Q: What does optB86b-vdW give for an antiparallel-stacked HfSe₂ bilayer (interlayer sliding, AbC AcB → AbC BaC) (under a vertical pressure of 1 GPa, sites lettered from the bottom, anions in capitals) (remark: not checked against measurements; sensitive to the choice of valence shells)?
A: The EDW (shear wall, FK model) is 0.778 eV/nm, the tensile domain-wall energy per unit length in the FK model is 1.219 eV/nm and the tensile domain wall thickness in the FK model is 5.77 nm.

Q: What does B2GP-PLYP-D3(BJ)//ωB97X-D3(BJ) give for the gas-phase ion-pair formation e⁻ + SeO2F → SeO2⁺ + F⁻ + e⁻ (remark: not checked against measurements)?
A: The thermochemical threshold at 0 K is 10.07 eV.

Task: estimate the r2SCAN+rVV10 result for the band of the antisymmetric Si-C stretch of C bonded to four Si (mixed with the motion of the slab's own bonds; twist of SiH2 bonded to C and Si; one mode per cell) at the reacting site after the step Si2H6(g) → Si2H5* + H* (at the two atoms of one dimer (bare Si and bare C)) on bare Si(001)-2×1 (2.4 nm² cell) (remark: the product may have lower forms).
Answer: average interatomic distance in the bonds that stretch 1.950 Å and k∥ (Cartesian, interatomic, along the bond) 7.8 eV/Å²

Q: What does rev-vdW-DF2 give for the BCl₃ adsorbate on Ni(111) (remark: this method missed its lab check on binding energies)?
A: The adsorption Gibbs free energy ΔG_ads(T, p) at T = 200 °C and p = 10 Pa, harmonic approximation is 0.06 eV, the adsorption Gibbs free energy ΔG_ads(T, p) at T = 300 °C and p = 10 Pa, harmonic approximation is 0.30 eV and the adsorption Gibbs free energy ΔG_ads(T, p) at T = 400 °C and p = 10 Pa, harmonic approximation is 0.54 eV.

Task: estimate the B2GP-PLYP-D3(BJ)//ωB97X-D3(BJ) result for gaseous Ta(NtBu)(NMe2)3 (name: (tert-butylimido)tris(dimethylamido)tantalum) (remark: not checked against measurements).
Answer: vertical IP 7.13 eV and adiabatic ionization energy 7.11 eV

Q: What does GGA-PBEsol give for RbTaO₃ in its perovskite form (stress-free, space group Amm2, pseudocubic axes a ≤ b ≤ c) (remark: the same calculation in r2SCAN+rVV10 missed its lab check; functionals disagree on whether it's polar; the cell is polar, so this may be a frozen ferroelectric's response; its symmetry isn't settled; one mode may be slightly unstable; the soft mode is very sensitive to the pseudopotentials)?
A: The a-axis soft-mode frequency is 12 cm⁻¹, the frequency of the soft mode polarized along b is 120 cm⁻¹, the frequency of the c-polarised soft phonon is 120 cm⁻¹, the relative contribution of the soft mode to the lattice dielectric constant along a is 1, the fractional soft-mode contribution to ε_ion along b is 0.44 and the proportion of the ionic dielectric response along c arising from the soft phonon is 0.31.

Task: estimate the rev-vdW-DF2 result for SiPh(OMe)3 adsorbed on bare RuO2(110) (coverage 0.85 per nm², intact) (remark: the same calculation in r2SCAN+rVV10 missed its lab check; at best metastable, as a reacted form is lower in r2SCAN+rVV10).
Answer: energy of adsorption, negative when adsorption is favorable -2.33 eV

Task: estimate the RPBE//rev-vdW-DF2 result for MoOBr* dissociation to MoBr* + O* at the (321) surface of molybdenum (remark: the barrier may be far too high, as the path may not begin at the reactant's lowest pose).
Answer: activation energy from the adsorbed reactant 0.57 eV

Task: estimate the LAK with a full core hole on r2SCAN geometries result for an O atom (neighbours Ga at 1.78 Å (which has 3 O), Zn at 1.96 Å (4 O), Zn at 2.02 Å (4 O); 3.41 Å from the defect) at an O vacancy (charge +2; the missing O was bonded to 1 In, 1 Ga and 2 Zn; nearest metals Zn at 2.4 Å, In at 2.5 Å, Zn at 2.7 Å, Zn at 2.9 Å and Ga at 3.0 Å) in amorphous In-Ga-Zn oxide (In:Ga:Zn = 1:1:2) (1 eV broadening, energy scale calibrated to ZnO's measured peak) (remark: such values missed their lab check; a learned potential made the glass; includes a lasting rearrangement of the glass).
Answer: O K-edge absorption onset at a cross section of 0.25 Mb 531.00 eV, O K-edge XAS intensity-weighted average energy (IWAE, 528–548 eV) 538.36 eV, O K-edge XAS peak position (1st of 3 peaks) 532.7 eV, photon energy of O K-edge absorption peak 2 of 3 536.7 eV and O K-edge XAS peak energy E_peak (3rd of 3) 538.8 eV

Q: What does GGA-PBEsol give for the band of the C-H stretch of CH bonded to two C and Ru (4 modes per cell) at the reacting site after the step O-H* + Ru(EtCp)(dmpd) → O-Ru(EtCp)* + Hdmpd (dmpd = 2,4-dimethylpentadienyl) on α-cristobalite SiO2(101) with 4.9 single silanols per nm² (1.6 nm² cell) (remark: not checked against measurements; the product may have lower forms)?
A: The absolute IR intensity A per cell (E-field perpendicular to the surface) is 2.2 km/mol.

Task: estimate the scalar-relativistic r2SCAN result for an isolated neutral Cd–Cs atom pair (lowest electronic state found).
Answer: energy of the next electron configuration found above the lowest at 0.35 Å separation 0.60 eV, energy of the next electron configuration found above the lowest at 0.5 Å separation 0.13 eV, energy of the next electron configuration found above the lowest at 0.6 Å separation 0.27 eV, energy of the next electron configuration found above the lowest at 0.7 Å separation 0.14 eV, energy of the next electron configuration found above the lowest at 0.8 Å separation 0.06 eV and energy of the next electron configuration found above the lowest at 0.9 Å separation 0.31 eV

Q: What does r2SCAN+rVV10//rev-vdW-DF2 give for atomic F adsorbed on Si/Ti-terminated C54-TiSi2(131) (axes a < b < c) (remark: the same calculation in rev-vdW-DF2 missed its lab check)?
A: The Ead (negative = bound) is -5.74 eV and the E_form using HF gas and H₂ gas as references is -2.07 eV.

Q: What does r2SCAN-D4//ωB97X-D3(BJ) give for the gas-phase electron-impact dissociative ionization e + IrI₃ → IrI₂⁺ + I + 2e (remark: not checked against measurements; includes a large, rough spin-orbit shift; a ground state's spin is unsure)?
A: The thermochemical threshold at 0 K is 10.40 eV.

Q: What does r²SCAN give for an O atom (bonded to 2 Ga and 2 Zn; 2.95 Å from the defect) at interstitial H (charge -1; as a hydroxyl; nearest metals Ga at 2.4 Å, Zn at 2.5 Å, Zn at 2.5 Å, Zn at 2.6 Å and Zn at 3.0 Å) in amorphous ternary oxide containing gallium and zinc in a mole ratio of 1 to 2 (remark: such values missed their lab check; a learned potential made the glass; it may ionize in a larger cell; metals trap two of the electrons, and in HSE06 such forms are almost never as stable as charge +1)?
A: The ¹⁷O quadrupolar coupling constant C_Q is 2.39 MHz and the electric field gradient asymmetry parameter is 0.48.

Task: estimate the HSE06 (relaxed in HSE06) result for chlorine interstitial (Cl_i) in amorphous In₂O₃ (at a site where it rests at charge -1 as a chloride ion, with Cl bonded to In at 2.58 Å, In at 2.60 Å, In at 2.96 Å, Fermi level at the conduction band minimum, against ½Cl2) (remark: a learned potential made the glass; not checked against measurements; one site in one model).
Answer: E_form, charge state -1 -0.11 eV

Task: estimate the ωB97M-V/SMD//B3LYP-D4 with 12 explicit outer waters result for [Ga(H₂O)₆]^3+ + N₂H₄ <=> [Ga(N₂H₅)(OH)(H₂O)₄]^3+ + H₂O (aqueous) (ligand, in any protonation state: hydrazine) (remark: this method missed its lab check; the method's mean absolute error on like measurements is 1.8 log units).
Answer: lg K for complex formation at 25 °C 0.7 and standard molar Gibbs energy of reaction at 25 °C -3.7 kJ mol⁻¹